HSE06 (partly with r2SCAN force constants) + T-matrix and Boltzmann transport gives Zn on Zr's site in monoclinic ZrO2 (P21/c) (charge -2, no free-carrier scattering, 1e20 defects/cm³) (remark: the same calculation in r2SCAN missed its lab check on dopants that give free carriers; the host's anharmonic force constants fit less well than usual) an avg. phonon-defect scattering rate (ΔM only, f = 1.5 THz) of 0.038 ns⁻¹, an avg. phonon-defect scattering rate (ΔM only, f = 2 THz) of 0.12 ns⁻¹, an avg. phonon-defect scattering rate (ΔM only, f = 3 THz) of 0.83 ns⁻¹, an avg. phonon-defect scattering rate (ΔM only, f = 4 THz) of 3.2 ns⁻¹, an avg. phonon-defect scattering rate (ΔM only, f = 6 THz) of 12 ns⁻¹ and an avg. phonon-defect scattering rate (ΔM only, f = 8 THz) of 12 ns⁻¹.
r2SCAN+rVV10 gives the etch step *MoI + *I → MoI2(g) (the Mo is an adatom, and takes I from the terrace) on Mo(110) with 3.6 I per nm² on its terrace (1.12 nm² cell) (remark: not checked against measurements; other bonds change too; the open-shell product is less sure) a maximum energy climb along the path through desorption, from any state to a later one of 6.18 eV.
PBE0-D3(BJ)//ωB97X-D3(BJ) gives the gas-phase dissociative electron attachment e⁻ + Co(C2Me2)(CO)(NO) → Co(C2Me2)(CO) + NO⁻ (C2Me2: 2-butyne) (remark: not checked against measurements) a thermochemical onset at 0 K of 1.91 eV.
r2SCAN+rVV10 predicts that a polar Pca2_1 Hf<sub>0.5</sub>Zr<sub>0.5</sub>O<sub>2</sub>(001) slab between the O faces of two IrO<sub>2</sub>(100) electrodes shorted together (8 cation planes thick, ordered alloy, rutile IrO2 strained to fit the film, abrupt single-domain model, polarization counted from cubic fluorite, polarized from bottom to top, with one O moved from the film's outermost layer into the electrode at the top interface, one per 79 Å², neutral cell, planes counted from the interface that the polarization points away from) (remark: not checked against measurements; an electrode reconstructed; the film became distorted at an interface) has a band shift due to the defect at cation plane 1, relative to E<sub>F</sub> of 0.00 eV, a band shift due to the defect at cation plane 2, relative to E<sub>F</sub> of 0.01 eV, a band shift due to the defect at cation plane 3, relative to E<sub>F</sub> of 0.03 eV, a band shift due to the defect at cation plane 4, relative to E<sub>F</sub> of 0.03 eV, a band shift due to the defect at cation plane 5, relative to E<sub>F</sub> of 0.03 eV and a band shift due to the defect at cation plane 6, relative to E<sub>F</sub> of 0.02 eV.
rev-vdW-DF2//r2SCAN+rVV10 gives the reaction N(g) → N(surface) on N-covered Ru(0001) at a coverage of 1.3 N atoms/nm², starting from the clean surface (in-plane supercell area: 0.76 nm2) (remark: r2SCAN+rVV10 missed its lab check) an average reaction energy from zero to this coverage of -6.42 eV.
PBEsol on rescaled r2SCAN geometries predicts that a free-standing 0.78 nm thick (001) film of WSi2 (I4/mmm) (6 atomic layers, both faces Si-terminated and cut 1.29 Å above the next W layer) has a DOS at E<sub>F</sub> of 0.737 states/(eV atom).
HISS predicts that an H-occupied O vacancy in amorphous In-Zn oxide with In:Zn = 1:2 (remark: a learned potential made the glass; not checked against measurements; leaves out levels buried in the valence band; some of its traps are shallow in r2SCAN, and may ionise in a larger cell) has a site-to-site spread (SD) of the occupied defect Kohn-Sham eigenvalue, charge state -1 of 0.48 eV.
rev-vdW-DF2 predicts that a bilayer of α-In2Se3-type Ga2Se3 (fourfold side down) on α-In2Se3-type Ga2Se3 (fourfold side up) midway between AcBbA BaAcB and AcBbA CbBaC stacking (site order: bottom to top, uppercase = anion) (remark: not checked against measurements; sensitive to the choice of valence shells) has an energy relative to AcBbA BaAcB stacking of 12.48 meV per unit cell and a d<sub>int</sub> (distance between the layers' facing atomic planes) of 3.338 angstrom.
HSE06 on r2SCAN geometries gives an O atom (bonded to 2 In, 1 Ga and 1 Zn; 3.40 Å from the defect) at interstitial H (charge -1; as a hydroxyl; nearest metals Zn at 2.5 Å, In at 2.6 Å, Zn at 2.6 Å, Zn at 2.9 Å and Zn at 3.0 Å) in amorphous In-Ga-Zn oxide (In:Ga:Zn = 1:1:2) (remark: such values missed their lab check; a learned potential made the glass; it may ionize in a larger cell; metals trap two of the electrons, and in HSE06 such forms are almost never as stable as charge +1; includes a lasting rearrangement of the glass; the sign means little, as η is near 1) a C_Q(¹⁷O) of 3.44 MHz.
ωB97M-V//ωB97X-D3(BJ) predicts that the pre-reactive complex in the gas-phase reaction of SiCl<sub>3</sub>(CH<sub>2</sub>CH<sub>2</sub>CH<sub>3</sub>) with Si(OH)(OSiH<sub>3</sub>)<sub>3</sub> to give SiCl<sub>2</sub>(OH)(CH<sub>2</sub>CH<sub>2</sub>CH<sub>3</sub>) and SiCl(OSiH<sub>3</sub>)<sub>3</sub> (singlet; second reactant: a molecular model of a lone silanol; surface modeled: silica) (remark: not checked against measurements) has a ΔH(298 K) relative to separated reactants of -25.4 kJ mol⁻¹.
r2SCAN + Boltzmann transport with a constant mean free path gives CsCl-type CaTl (Pm-3m) (after r2SCAN structural relaxation) (remark: this method missed its lab check) a 295 K Hall concentration (unsigned, from the mean Hall coefficient) of 13.1 ×10²² cm⁻³ and a Hall mobility at 295 K normalized to a 1 nm mean free path of 0.407 cm2/V·s.
RPBE//rev-vdW-DF2 gives the bond scission step MoONCl* → MoOCl* + N* on the Mo/N-terminated (001) facet of β-Mo<sub>2</sub>N (remark: this method puts whole depositions too far uphill) an energy of reaction with all species adsorbed separately of -0.01 eV.
r2SCAN+rVV10 predicts that the •C≡Si3 defect near the Al<sub>2</sub>O<sub>3</sub>/4H-SiC(0001) interface (1.0 Å into the 4H-SiC from interface 2, the C face, (000-1), of 4H-SiC against Al2O3, total charge 0, reaction: among the atoms of C• + H2, a step that breaks C-H and Al-H and forms C-H, Al-H and Al-H) (remark: one path at one site in one model; a more direct path may be much lower; an end point may not be fully relaxed; more than one step, with one saddle converged; the same calculation in HSE06 missed its lab check) has a barrier height for the reverse reaction of 0.86 eV.
PBEsol ΔSCF on r2SCAN+rVV10 geometries gives InP(100)-(2×2), ending in P dimers with one H each (remark: its lab check passed, but had no case like this) an E<sub>B</sub>(P 2p3/2) (interior site ~6 Å deep, E<sub>vac</sub> = 0, calibrated to one experimental line) of 133.35 eV.
PBEsol gives diffusion of the Co vacancy along the coincidence interface of B20 CoSi(001) with Ti-terminated TiN(111) (6:15 heterointerface supercell, azimuthal angle 0°, misfit strain of 1.5% and -2.4% accommodated in TiN) (remark: the same calculation in r2SCAN missed its lab check; an idealized interface; not relaxed in its magnetic state; the interface was relaxed in a higher electronic state) a ΔE<sub>seg</sub> (reference: same defect in bulk CoSi, negative = segregation favored) of -0.22 eV.
HSE06 ΔSCF on r2SCAN geometries predicts that the C<sub>i</sub>–C<sub>i</sub> center in diamond (C) (charge 0, atom: C with 4 C at 1.56 to 1.62 Å, 2.4 Å from the defect) (remark: such values missed their lab check) has a ΔE<sub>B</sub>(C 1s) relative to the perfect crystal of 0.25 eV.
harmonic transition-state theory on rev-vdW-DF2 predicts that the reaction Mo(N(CH3)2)2* + H* → Mo(N(CH3)2)* + HN(CH3)2* on Si-terminated hexagonal MoSi2(10-11) (remark: this method missed its lab check on barriers; a lower path, on which other bonds change too, may exist) has a log10 of the forward rate constant in site⁻¹ s⁻¹ at 200 °C and unit coverages of -2.5, a log10 of the forward rate constant in site⁻¹ s⁻¹ at 300 °C and unit coverages of 0.5, a log10 of the forward rate constant in site⁻¹ s⁻¹ at 400 °C and unit coverages of 2.5 and a 300 °C reverse rate constant per site at unit coverages, log10(k/s⁻¹) of 1.0.
PBE0-D3(BJ) gives the gas-phase reaction Zn(vinyl)2 → ZnH(vinyl) + C2H2 (remark: not checked against measurements) a reaction enthalpy at 298 K of 180.5 kJ mol⁻¹ and a ΔS of reaction at T = 298 K and p = 1 bar of 134 J/(mol K).
HSE06 on r2SCAN geometries predicts that an H atom (of a hydroxyl; nearest O at 0.990 and 1.82 Å; its O has In at 2.20 Å (which has 5 O), In at 2.24 Å (6 O), In at 2.35 Å (6 O)) at interstitial H (charge -1; as a hydroxyl; nearest metals In at 2.6 Å, In at 2.7 Å, In at 2.8 Å, In at 2.9 Å and In at 3.0 Å) in amorphous-phase In<sub>2</sub>O<sub>3</sub> (remark: such values missed their lab check, which had only other elements; a learned potential made the glass; metals trap two of the electrons, and in HSE06 such forms are almost never as stable as charge +1; includes a lasting rearrangement of the glass) has a ²H quadrupole coupling constant C_Q of 0.221 MHz and an electric-field-gradient (EFG) asymmetry η of 0.05.
DD-RSH-CAM predicts that Zn<sub>i</sub> in low quartz (SiO<sub>2</sub>) has a nearest-neighbor Zn-O distance (charge state +2) of 1.96 angstrom, a nearest-neighbor Zn-O distance (charge state +1) of 2.17 angstrom, a nearest-neighbor Zn-O distance (charge state 0) of 2.13 angstrom and a nearest-neighbor Zn-Si distance (charge state -2) of 2.33 angstrom.
r2SCAN+rVV10 gives the band of the antisymmetric C-H stretch of CH3 bonded to C (2 modes per cell) at the reacting site after the step EtSH → SEt* + H* (EtSH dissociates at a bond to H) on clean Co(0001) surface (slab model with a cell area of 0.8 nm²) (remark: such values missed their lab check in r2SCAN+rVV10; the product may have lower forms) a min. harmonic freq. in the band of 3071 cm^-1 and an upper end of the band's harmonic frequency range of 3091 cm^-1.
r2SCAN+rVV10 gives MoCl<sub>5</sub> precursor or gas species adsorbed on hydroxylated anatase TiO<sub>2</sub>(001), terminal OH site density 4.7/nm² (non-dissociative adsorption, θ = 0.78 nm⁻²) (remark: not checked against measurements; the real surface's reconstruction is left out) an adsorption energy E<sub>ads</sub> (negative = exothermic) of -1.38 eV.
B2GP-PLYP-D3(BJ)//ωB97X-D3(BJ) gives the gas-phase dissociative ionization e⁻ + WF5(NHtBu) → WF4(NHtBu)⁺ + F + 2 e⁻ (remark: not checked against measurements) a thermochemical onset at 0 K of 12.16 eV.
r2SCAN predicts that Ti<sub>i</sub> in Ti<sub>5</sub>Si<sub>3</sub> (P6<sub>3</sub>/mcm) (lowest-energy non-dumbbell interstitial found, in an open site) has a relaxation volume in a 144-site supercell of 15.7 Å³ and a Ti interstitial magnetic moment of 0.95 Bohr magnetons.